First-principles data

Q: What does HSE give for Na2ZnSnSe4 (I-42m) (at 1 GPa)?
A: The relative volume change is -3.434 %.